- layered perovskite Sr2RuO4 (I4/mmm), dilute Cu impurity: DFT (r2SCAN) (remark: it replaces Ru; with a chemical potential of -0.86 eV for the replaced atom) heat of solution ΔH_sol from the pure element -0.07 eV
- Nb5Si3 (P63/mcm), dilute As impurity: DFT (r2SCAN) (remark: it replaces Si; with a chemical potential of -1.37 eV for the replaced atom) heat of solution ΔH_sol from the pure element -1.36 eV
- NiAs-type PtBi, dilute Mn impurity: DFT (r2SCAN) (remark: it replaces Bi; with a chemical potential of -0.56 eV for the replaced atom) heat of solution ΔH_sol from the pure element -0.67 eV
- YPd5Al2 (I4/mmm), dilute Sn impurity: DFT (r2SCAN) (remark: it replaces Y; with a chemical potential of -2.23 eV for the replaced atom) heat of solution ΔH_sol from the pure element -0.31 eV
- Pt7Cu (Fm-3m), dilute Si impurity: DFT (r2SCAN) (remark: it replaces Pt; with a chemical potential of -0.02 eV for the replaced atom) heat of solution ΔH_sol from the pure element -1.22 eV
- Mn11Pd21 (P4/mmm), dilute Te impurity: DFT (r2SCAN) (remark: it replaces Pd; with a chemical potential of -0.24 eV for the replaced atom) heat of solution ΔH_sol from the pure element -1.00 eV
- fluorite-type CoSi2, dilute Mn impurity: DFT (r2SCAN) (remark: it replaces Co; with a chemical potential of -1.2 eV for the replaced atom) heat of solution ΔH_sol from the pure element 0.17 eV
- Heusler Rh2CuSn, dilute Mn impurity: DFT (r2SCAN) (remark: it replaces Cu; with a chemical potential of -0.35 eV for the replaced atom) heat of solution ΔH_sol from the pure element -1.33 eV
- TiW7 (Im-3m), dilute Ta impurity: DFT (r2SCAN) (remark: it replaces Ti; with a chemical potential of -0.34 eV for the replaced atom) heat of solution ΔH_sol from the pure element -0.40 eV
- V5SiC2 (I4/mcm), dilute Cu impurity: DFT (r2SCAN) (remark: it replaces Si; with a chemical potential of -1.33 eV for the replaced atom) heat of solution ΔH_sol from the pure element 0.86 eV
- Sc3CoGa5 (P-62m), dilute Si impurity: DFT (r2SCAN) (remark: it replaces Ga; with a chemical potential of -0.79 eV for the replaced atom) heat of solution ΔH_sol from the pure element -1.06 eV
- LaIrIn2 (Cmcm), dilute Mn impurity: DFT (r2SCAN) (remark: it replaces In; with a chemical potential of -0.48 eV for the replaced atom) heat of solution ΔH_sol from the pure element -0.05 eV